Computed values

Formula  Space group  Theory  Result
trigonal ScInSnI6 (scandium indium tin iodide)  P312  r2SCAN+rVV10  in-plane (ab) electron effective mass 7.9 m0; me* along c 2.0 m0
C8H13N2O5P  Pc  r2SCAN+rVV10  me* (12° from [100]) 2.8 m0; effective mass of electrons at an angle of 12° to the normal of the ab plane 6.2 m0
hexagonal AuLa3GeSe7  P63  r2SCAN+rVV10  in-plane (ab) electron effective mass 0.75 m0; me* along c 0.51 m0
rhombohedral Li4DyY3S8 (lithium dysprosium yttrium sulfide)  R-3m  r2SCAN  in-plane (ab) electron effective mass 0.47 m0; me* along c 0.58 m0
rhombohedral Li4Np3S8 (lithium neptunium sulfide)  R-3m  r2SCAN  in-plane (ab) electron effective mass 4.2 m0; me* along c 26 m0
Ba3Sn2  P43212  r2SCAN  in-plane (ab) electron effective mass 1.3 m0; me* along c 1.5 m0
monoclinic Sr3CuMnO6 (strontium copper manganese oxide)  C2/c  r2SCAN+U  me* along c 5.5 m0; effective electron mass along a* 12 m0
tetragonal LiNiScF6 (lithium nickel scandium fluoride)  P42nm  r2SCAN+U  in-plane (ab) electron effective mass 5.6 m0; me* along c 11 m0
monoclinic Y2MgPdO6 (yttrium magnesium palladium oxide)  P21/c  r2SCAN  electron effective mass along b 1.9 m0; electron effective mass along a 4.9 m0; effective mass of electrons along the ab-plane normal 5.6 m0
triclinic Mg3Ti4P6O24  P-1  r2SCAN+U  me* (2° from [100]) 6.8 m0
K2Sr2TeO6  C2/m  r2SCAN  conduction-band effective mass at 11° from [101] 0.49 m0; electron effective mass along b 0.52 m0; conduction-band effective mass at 8° from [10−1] 0.58 m0
Cs2SnBr5Cl  I4mm  r2SCAN+rVV10  in-plane (ab) electron effective mass 0.39 m0; me* along c 0.44 m0
MgMnGaO4  P4122  r2SCAN+U  in-plane (ab) electron effective mass 3.2 m0
monoclinic SrPmAgTe3 (strontium promethium silver telluride)  P21/m  r2SCAN+rVV10  electron effective mass along b 0.25 m0; me* (3° from [100]) 0.33 m0; effective mass of electrons at an angle of 3° to the normal of the ab plane 3.9 m0
orthorhombic CaZnBr4 (calcium zinc bromide)  Cmcm  r2SCAN+rVV10  electron effective mass along a 0.36 m0; me* along c 0.48 m0; electron effective mass along b 0.69 m0
monoclinic BaCuBr3 (barium copper bromide)  P21/c  r2SCAN+rVV10  conduction-band effective mass at 9° from [10−1] 0.45 m0; electron effective mass perpendicular to that direction 0.42 m0